When Mg on Ga's site in Lu5GaS9 (P-1) (in the growth that favours it most) is calculated with r²SCAN with HSE06 band edges, the formation energy ΔE_f with the Fermi level at the center of the bandgap is 0.71 eV.
When N incorporated on the S sublattice (N_S) in Ba2GeSb4S10 (P4_2/mbc) (most favourable growth environment for this defect, position 16i, (x, y, z) = (0.02, 0.15, 0.35)) is calculated with r²SCAN+rVV10 with HSE06 band edges (remark: further charges may be stable), the formation energy ΔE_f with the Fermi level at the center of the bandgap is 2.49 eV.
We ran r²SCAN with HSE06 band edges on N on O's site in gamma-Y2Si2O7 (P21/c) (site 2a at 0 0 0, in the growth that favours it most) and found that its formation energy ΔE_f with the Fermi level at the center of the bandgap is 1.61 eV.
We ran r²SCAN+rVV10 with HSE06 band edges on Mg incorporated on the Na sublattice (Mg_Na) in Na4HgP2 (R-3m) (6c position, (x, y, z) = (0, 0, 0.21), growth chemical potentials minimizing the defect's E_form) (remark: further charges may be stable) and found that its formation energy ΔE_f with the Fermi level at the center of the bandgap is 0.92 eV.
We ran r²SCAN with HSE06 band edges on Ba incorporated on the Cs sublattice (Ba_Cs) in Cs4Mg3H10 (Cmce) (8f position, fractional coordinates 0, 0.05, 0.36, with the compound's decomposition products as reservoirs) (remark: further charges may be stable) and found that its formation energy ΔE_f with the Fermi level at the center of the bandgap is -0.43 eV.
We ran r²SCAN with HSE06 band edges on a Te self-interstitial (Te_i) in Y6TeO12 (R-3) (in the growth regime where the defect forms most readily) (remark: further charges may be stable) and found that its formation energy ΔE_f with the Fermi level at the center of the bandgap is 5.76 eV.
When N incorporated on the Se sublattice (N_Se) in TlSbP2Se6 (P2_1) (Wyckoff position 2a at (0.15, 0.41, 0.52), chemical potentials most favourable to the defect) is calculated with r²SCAN+rVV10 with HSE06 band edges (remark: further charges may be stable), the formation energy ΔE_f with the Fermi level at the center of the bandgap is 1.47 eV.
When Sr vacancy in SrPTe3 (P21/c) (in the growth that favours it most) is calculated with r²SCAN+rVV10 with HSE06 band edges (remark: further charges may be stable), the formation energy ΔE_f with the Fermi level at the center of the bandgap is 1.25 eV.